Computed values

* antifluorite Li2S in Fm-3m, (110) surface, 8.1 Å film: r2SCAN surface energy per unit area 0.58 J/m²
* Ruddlesden-Popper Ba2PbO4 in I4/mmm: PBE+D3 (remark: doubtful: it includes the strain energy of another functional's geometry) formation energy per atom -2.05 eV per atom
* triclinic Ni4P2SbAsS4 in P1, #1: PBEsol (remark: doubtful: it includes the strain energy of another functional's geometry) formation energy per atom -0.41 eV per atom
* trigonal NbWSe3Te in P3m1, #156, neutral copper interstitial defect, 24-atom cell, from the pure elements: rVV10 energy of formation 0.73 eV
* monoclinic W3Zr2Si4 in C2/m, #12: PBEsol average DOS within approximately ±0.4 eV of the Fermi level 0.527 states/eV per atom
* SiO2, (0001) thin film, about 7 Å thick: r2SCAN IP 8.79 eV
* LuF3 in P-3m1, (10-10) surface, 10.1 Å film: HSE06@PBE IP 11.08 eV
* 4H-SnS2 in P63mc, sheet, 3 layers: HSE06@PBE IP 7.22 eV [experiment: SnS2 (P-3m1): ionisation energy 6.44 eV (single crystal, 300 K, slight surface contamination, possible band bending, XPS)]
* hexagonal ScAu3 in P6_3/mmc, #194, (0001) surface, 7.2 Å film: LDA (remark: doubtful) average DOS within approximately ±0.2 eV of the Fermi level 0.659 states/eV per atom
* orthorhombic Li2Ga in Cmcm, #63: LAK average DOS within approximately ±0.4 eV of the Fermi level 0.228 states/eV per atom
* cubic SrBi3 in Pm-3m, #221: revPBE+D3(BJ) (remark: doubtful) average DOS within approximately ±0.2 eV of the Fermi level 0.480 states/eV per atom, average v_F 9.256 10⁵ m/s
* monoclinic YInGaAlN4 in Cm, #8: PET-OMAD-S (machine-learned potential) V/N 13.7 Å3/atom
* costibite CoSbS in Pmn21, neutral Sb-on-Co antisite, 24-atom cell: PBEsol mean outward displacement of first-shell atoms from the defect site 0.281 Å, maximum host-atom displacement Δr_max 0.357 Å
* Ga6PAs5 in Cm, (010) surface, 12.1 Å film: HSE06@PBE calculated E_g 1.61 eV
* CsCl, (110) thin film, about 14 Å thick: LDA electron affinity (EA) 0.43 eV
* trigonal BAlN2 in P3m1, #156, (11-20) surface, 4.3 Å film: PBE+D3(BJ) IP 4.92 eV
* trigonal GaAl2As2P in P3m1, #156, (11-20) surface, 5.9 Å film: PBEsol electron affinity (EA) 5.09 eV
* orthorhombic HfSnO4 in Cmmm, #65, (100) surface, 10.2 Å film: HSE06@PBE calculated lowest direct bandgap 2.919 eV
* hexagonal VB2, (11-20) surface, 6.0 Å film: LDA WF 5.76 eV [experiment: VB2 (P6/mmm): work function 4.03 eV (298 K)]
* CoCuAl in F-43m, (110) surface, 3.9 Å film: r2SCAN average DOS within approximately ±0.2 eV of the Fermi level 0.579 states/eV per atom, spin polarisation near the Fermi level -16.79 %, largest atomic spin magnetic moment 1.588 μB
* hexagonal HfTaN2 in P-6m2, #187, (11-20) surface, 9.1 Å film: PET-OMat-S (machine-learned potential) surface energy per unit area 2.07 J/m²
* trigonal GaAlAsSb in P3m1, #156, neutral aluminum vacancy, under -2% of biaxial strain in the (0001) plane (on the ordered crystal's own axes), 36-atom cell, from the pure elements: LDA (remark: doubtful) energy of formation 1.95 eV
* monoclinic Pt3PdGeSi3 in Pm, #6, arsenic at the silicon position (next to 2 Pd, 4 Pt and 2 Si), under +1.5% of biaxial strain in the (100) plane (on the ordered crystal's own axes), 8.33% As: PBEsol length of lattice vector a 5.567 Å, b-axis length 3.643 Å, cell length c 6.086 Å, doped-site bond distance d_avg, averaged over the 8 nearest neighbours 2.667 Å, ΔV_atom/V_atom 0.581 %
* hexagonal BiPd in P6_3/mmc, #194, (10-10) surface, 11.2 Å film: PW91 WF 4.27 eV
* monoclinic MgCdZn2S4 in Cm, #8, (010) surface, 7.8 Å film: PBEsol IP 6.24 eV
* tetragonal InAl2N2As in I-4m2, #119, zinc at the indium position, 1 in 5: LDA average DOS within approximately ±0.4 eV of the Fermi level 0.178 states/eV per atom
* Co2Pd, (110) thin film, about 7 Å thick ({100} on the underlying cubic axes), with Ir for the outermost Pd: rVV10 average DOS within approximately ±0.2 eV of the Fermi level 1.275 states/eV per atom, spin polarisation near the Fermi level -54.62 %, largest atomic spin magnetic moment 1.815 μB
* orthorhombic ScTaGe4 in F222, #22, (110) surface, 8.8 Å film: r2SCAN (remark: doubtful: it includes the strain energy of another functional's geometry) surface energy per unit area 1.37 J/m²
* GeAlAsSe in P4/mmm, (110) surface, 10.9 Å film: rVV10 average DOS within approximately ±0.2 eV of the Fermi level 0.223 states/eV per atom
* rhombohedral SnGeSeTe in R3m, #160, (010) surface, 8.4 Å film: r2SCAN IP 4.76 eV
* orthorhombic SnGeSi2O8 in Imm2, #44: PBE formation energy per atom -2.03 eV per atom
* cubic SrSi2, bismuth at the silicon position, 1 in 16: PBE calculated energy gap between occupied and unoccupied states 0.000 eV